crystal	space group	method	formation energy [eV per atom]	lab value
tetragonal BaCl2F8	I-4, No. 82	r2SCAN meta-GGA	-1.65	-
CrNbSe4	P2/m	r2SCAN+rVV10	-0.83	-
monoclinic RuRh2	C2/m, No. 12	r2SCAN meta-GGA	0.02	-
YCoGe2	Cmcm	r2SCAN meta-GGA	-0.61	-
Ba2AuAl3	Fmmm	r2SCAN meta-GGA	-0.40	-
Li3Ca2PaSe6	C2/m	r2SCAN meta-GGA	-1.79	-
triclinic sodium metaphosphate (NaPO3)	P-1, No. 2	r2SCAN meta-GGA	-2.41	NaPO3 (phase not stated): formation enthalpy -288.6 kcal/mol (298 K)
orthorhombic Pd6In5Ga	Cmmm, No. 65	r2SCAN meta-GGA	-0.56	-
tetragonal AgPdTe	P4/nmm, No. 129	r2SCAN meta-GGA	-0.19	-
monoclinic Ag2CdGaF8	P2/m, No. 10	r2SCAN meta-GGA	-2.09	-
orthorhombic Hf2AlSi3	Amm2, No. 38	r2SCAN meta-GGA	-0.56	-
tetragonal ZrNb2Mo	P4/mmm, No. 123	r2SCAN meta-GGA	0.00	-
hexagonal Pt2InSn2	P6_3/mmc, No. 194	r2SCAN meta-GGA	-0.55	-
monoclinic BaZnSbF7	P2_1/c, No. 14	r2SCAN meta-GGA	-3.02	-
tetragonal MnFeZn2	I4/mmm, No. 139	r2SCAN meta-GGA	-0.05	-
monoclinic Sr2AgZnN	P2_1/m, No. 11	r2SCAN meta-GGA	-0.44	-
trigonal Li3Ag4Zn2	P-3m1, No. 164	r2SCAN meta-GGA	-0.16	-
orthorhombic SrRh2Al10	Cmcm, No. 63	r2SCAN meta-GGA	-0.55	-
tetragonal CsCoC4O4	I-4, No. 82	r2SCAN meta-GGA	-0.91	-
tetragonal SrAg2Zn2	I4/mmm, No. 139	r2SCAN meta-GGA	-0.18	-
monoclinic NaReBr6	C2/m, No. 12	r2SCAN+rVV10	-0.67	-
tetragonal VPd12Ga3	P4/mmm, No. 123	r2SCAN meta-GGA	-0.42	-
monoclinic CaCuAg	P2_1/c, No. 14	r2SCAN meta-GGA	-0.18	-
tetragonal LaAl4	I4/mmm, No. 139	r2SCAN meta-GGA	-0.38	LaAl4 (β'): formation enthalpy -176 kJ/mol